First-principles data

[DFT-r2SCAN] Ca2Ag2ZnNi7 [Pm]: ⟨dNN⟩ (Zn site, 6-fold coordination) = 2.479 Å
[DFT-r2SCAN] zinc pyrophosphate [P2_1/c]: ⟨dNN⟩ (Zn site, 6-fold coordination) = 2.142 Å
[DFT-r2SCAN] Zn2TaN3 [C2/m]: ⟨dNN⟩ (Zn site, 6-fold coordination) = 2.233 Å
[DFT-r2SCAN] BaSrPt2Zn3 [Cm]: ⟨dNN⟩ (Zn site, 6-fold coordination) = 2.708 Å
[DFT-PBEsol] Sn4Zn3PbSe2Te6 [Pm]: ⟨dNN⟩ (Zn site, 6-fold coordination) = 3.033 Å
[DFT-PBEsol] ZnPb2SnS4 [C2/m]: ⟨dNN⟩ (Zn site, 6-fold coordination) = 2.609 Å